Simulation summary

formula; space group; system; method; remark; static relative permittivity; experiment
KBe2BO3F2; R32; at 10 GPa; PBEsol; -; 5.1; -
BiSbS2I2; Pmn21; -; PBE+D3(BJ); -; 44.3; -
CsBrF; I4/mmm; -; PBEsol; -; 9.6; -
Hf3Si3N8; R3; on the lattice of Hf3Ge3N8; PBEsol; -; 14.8; -
ScBN2; R3m; -; PBE; -; 36.4; -
lithium niobite (LiNbO2); -; (0001) plane strained biaxially by +1%, remaining dimensions unchanged; PBE; -; 16.9; -
ZnGeN2; R-3m; -; PBE; doubtful; 84.2; -
HYO2; Pmn21; -; r2SCAN; -; 11.7; -
Na4Br3Cl; Pm-3m; at 2 GPa; PBEsol; -; 5.8; -
ceria (CeO2); Fm-3m; +1% biaxial strain in the (001) plane, other dimensions held; PBEsol; doubtful: the differences between the cells may be largely numerical noise or rounding; 30.5; unstrained CeO2 (cubic, Fm-3m): static permittivity = 26
ordered In0.2Ga0.6Al0.2P; R3m; (0001)-plane biaxial strain: +0.75%; r2SCAN; -; 11.4; -
Li8PbO6; R-3; strained +2.25% in shear between [1-100] and [0001]; PBEsol; -; 12.4; -
ordered Mg0.4Zn0.6S0.8Se0.2; R3m; -; PBEsol; -; 8.4; -
fluorite-type MgF2; Fm-3m; -; LDA; -; 8.4; MgF2 (P42/mnm): static permittivity = 5.1 (hundreds of MHz to tens of GHz)
Rb2Mg2SbBi; P4mm; at the lattice parameters of K2Mg2SbBi; PBE; doubtful; 13.0; -
Ge3N4; P31c; -0.8% biaxial strain in the (0001) plane; PBEsol; -; 10.0; Ge3N4 (phase not stated): static permittivity = 6.5 (film)